DFT results

Calculations on the (10-11) surface plane of RuIr4 in #166 (4.7 Å film) with DFT-LDA (remark: doubtful: it includes the strain energy of another functional's geometry) yield a surface energy of 3.7 J/m².